Compound & Space group & System & Method & Result & experiment \\
\hline
(B$_2$P$_3$H$_{12}$)(BF$_4$) & P1 & - & the Bethe-Salpeter equation (on r²SCAN's bands) & BSE binding energy of the lowest singlet exciton 1.925 eV; energy of the first bright exciton relative to the lowest singlet exciton 0.000 meV; offset above S$_1$ of the lowest singlet exciton that is not optically dark 0.000 meV; total oscillator strength per unit volume of the lowest-energy bright exciton 3.68 per nm³; oscillator strength of the first bright exciton along its strongest polarization direction 11.1 per nm³; singlet–triplet energy gap ΔE$_{ST}$ 755.4 meV & - \\
BaPb$_{14}$Ti$_{16}$SnO$_{48}$ & P4mm & - & hybrid DFT (HSE06) & calculated band gap 2.81 eV & - \\
GaN & F-43m & temperature: 300 & Boltzmann equation in PET-MAD, on a structure that the potential relaxed and DFT didn't & coherence (tunnelling) conductivity normalised to total κ$_L$ at 300 K (BTE, MLIP force constants) 1.00 %; relative contribution of four-phonon processes to the scattering of heat-carrying modes at 300 K, from the Boltzmann transport equation with a machine-learned potential 6.9 %; thermal-conductivity-weighted median phonon mean free path at 300 K from the BTE with a machine-learning interatomic potential 263.9 nm; phonon thermal conductivity along a at 300 K from the BTE with MLIP force constants 219.95 W/(m K); lattice thermal conductivity κ$_b$ at 300 K from BTE calculations with an ML potential 219.95 W/(m K); c-axis κ$_{lat}$ at 300 K from Boltzmann transport with a machine-learned force field 219.95 W/(m K) & GaN (P63mc): thermal conductivity = 2 W/(cm K) (single crystal, 1e+18 carriers per cm³, in the basal plane, 298 K, n-type, laser flash); GaN (wurtzite, P63mc): thermal conductivity = 225 W/(m K) (along c, low defect density, natural isotopes) \\
Sb$_2$Te$_3$ & C2/m & (40$\bar{1}$) face & r²SCAN+rVV10 & surface energy γ 0.30 J/m2 & - \\